Computed values

When KBeAs (space group P63/mmc) is calculated with DFT (PBE), the magnetic moment is 0.00 Bohr magnetons per atom.
When AgHg3Te3I (space group Cm) is calculated with r2SCAN meta-GGA, the magnetic moment is 0.00 Bohr magnetons per atom.
We ran DFT-LDA on Pd2Si (space group P-62m) and found that its magnetic moment is 0.00 Bohr magnetons per atom.
We ran r2SCAN meta-GGA on Mg5CuHg3 (space group #107) and found that its magnetic moment is 0.00 Bohr magnetons per atom.